First-principles data

We ran hybrid DFT (HSE06) on Si migration via O-Si⁴⁺-O at the Si(110)/SiO2 interface under +3.2% strain (model C, around site 8, Si-O-Si angles 133° and 130°) and found that its E_f (relative to the atom in c-Si) is 4.35 eV.
When oxygen chemisorbed on a one-atom-thick cobalt overlayer on nickel on the (111) face of copper at -4.7 percent strain is calculated with the mean of r2SCAN and BEEF-vdW, the E_ads(O) at 1/4 ML is -2.52 eV, the oxygen adsorption energy for the coverage step from 1/4 to 1/2 ML is -1.59 eV, the differential O adsorption energy from 1/2 to 1 ML is -0.82 eV and the swap energy of the two topmost layers of the oxygen-covered surface is 0.25 eV per atom.
We ran kinetic Monte Carlo on the mean of r2SCAN and BEEF-vdW on the nickel (111) surface with adsorbed O from an O2 exposure of 100 × 10⁻⁶ Torr·s at 250 K (remark: a bulk oxide is more stable) and found that its θO is 0.43 ML.
When a Σ7(123) copper grain boundary in a 2-fold cell with sulfur in interstice 3 and carbon replacing the host atom at the small-volume site is calculated with DFT (r2SCAN), the energy of segregation per defect is -0.64 eV, the grain boundary energy is 0.53 J/m2, the excess volume per unit grain boundary area is 0.675 Å and the area-specific resistance is 0.563 fΩ m².
When oxygen on a monolayer of Al on Ir on Al(111) is calculated with r2SCAN (VASP, free layers: 2, k points: 12, layers: 4), the E_ads(O) at 1/4 ML is -4.81 eV and the ΔWF at 1/4 ML coverage is 0.14 eV.
When P for Si in plane 2 (site 2, with 1 Zr and 4 Si as neighbours) at a contact of amorphous Zr0.50Si0.50 on Si, sample 2 is calculated with r2SCAN (VASP, unrelaxed), the segregation energy with respect to a bulk site is -0.48 eV and the change in n-type Schottky barrier height is -0.254 eV.
We ran HSE06+SOC on Ga substituting for Si in atomic layer 1 of the interface between amorphous Ti0.50Si0.50 and Si (site 3, coordinated by 4 Ti and 2 Si, sample 6) and found that its segregation energy with respect to a bulk site is -1.17 eV and its change in n-type Schottky barrier height is 0.064 eV.
We ran r2SCAN (our DFT code, on a learned potential's structure, grain ang: 16, mesh ang: 32, relaxed ang: 10) on the tungsten Σ19(116) boundary with B incorporated interstitially at position no. 2 and found that its energy of segregation per defect is -3.87 eV and its grain boundary energy is 0.79 J/m2.
We ran r2SCAN (VASP, on a learned potential's structure, cutoff ev: 450, mesh ang: 32) on a Σ5(310) grain boundary in Cu with S in hole 1 and found that its energy of segregation per defect is -0.73 eV and its grain boundary energy is 0.39 J/m2.
When O/Pt(1 ML)/Ir(111) (3 L O2 dosed at 400 K) is calculated with kinetic Monte Carlo on r2SCAN (VASP), the θO is 0.00 ML.
When P for Ge in plane 2 (site 3, with 1 Ge and 3 Si as neighbours) at a contact of amorphous Ti0.33(Si,Ge)0.67 on Si0.5Ge0.5, sample 3 is calculated with HSE06+SOC, the segregation energy with respect to a bulk site is -0.95 eV and the change in n-type Schottky barrier height is -0.620 eV.
We ran DFT (r2SCAN) on a Σ9(114) grain boundary in Cu with C in hole 1 and found that its energy of segregation per defect is -0.2 eV, its grain boundary energy is 0.61 J/m2, its excess volume per unit grain boundary area is 0.439 Å and its area-specific resistance is 0.403 fΩ m².
We ran r2SCAN+rVV10 (VASP, on a learned potential's structure, coarse mesh) on a Σ13(134) grain boundary in Rh with F in hole 2 and found that its energy of segregation per defect is -2.47 eV.
When oxygen on a monolayer of Mo on Re(0001) is calculated with the mean of r2SCAN and BEEF-vdW, the E_ads(O) at 1/4 ML is -4.36 eV, the oxygen adsorption energy for the coverage step from 1/4 to 1/2 ML is -4.22 eV, the differential O adsorption energy from 1/2 to 1 ML is -3.42 eV, the ΔWF at 1/4 ML coverage is 0.00 eV, the perpendicular O vibrational frequency at 1/4 ML is 516 1/cm and the swap energy of the two topmost layers of the oxygen-covered surface is 0.48 eV per atom.
We ran r2SCAN (CP2K, on a learned potential's structure, mesh ang: 28, transmission mesh ang: 130) on the Ru (21-30) grain boundary and found that its area-specific resistance is 0.586 fΩ m².
We ran DFT (r2SCAN) on a Rh Σ11(332) GB (configuration 2, 2× supercell) with interstitial S at site 1 and found that its energy of segregation per defect is -2.61 eV, its grain boundary energy is 0.82 J/m2, its excess volume per unit grain boundary area is 0.381 Å and its area-specific resistance is 0.358 fΩ m².